Q: What does MACE-MPA-0 (machine-learned potential) give for YNb2Al4 (space group I4/mmm)?
A: The E_f is -0.44 eV per atom.

Q: What does PET-OMat-S (machine-learned potential) give for TiNb2TaC4 (space group P2/m)?
A: The bulk modulus B0 is 285 GPa.

Task: estimate the HSE06+D3(BJ) result for GaIn2Se2S (space group P3m1, No. 156) (remark: doubtful: it includes the strain energy of another functional's geometry).
Answer: E_f -0.63 eV per atom

Q: What does PBEsol give for Ti2CaSrN4 (space group P4mm, No. 99) (remark: doubtful)?
A: The orientationally averaged electronic relative permittivity εr,∞ is 9.770 and the zero-frequency electronic refractive index (directional average) is 3.126.